Simulation summary

With DFT (r2SCAN), we obtain for Na2AgF3 (P-3m1) a heat of formation of -2.38 eV per atom.

With PET-OMat-S (machine-learned potential), we obtain for VPtGeSi (P4mm, no. 99) a GH of 41.64 GPa, a Hill Young's modulus EH of 114.6 GPa, a C11 of 162.5 GPa, a C12 of 152.0 GPa, a C13 of 130.3 GPa and a C33 of 242.3 GPa.

Calculations on ordered CsK0.5Rb0.5Se3 (Cm, no. 8) with DFT-PBEsol yield a heat of formation of -0.81 eV per atom.

Calculations on In5AlP4As2 (P3m1) (+3% biaxial strain in the (11-20) plane) with SevenNet-0+D3(BJ) (machine-learned potential) yield a mean atomic volume of 26.3 Å^3/atom.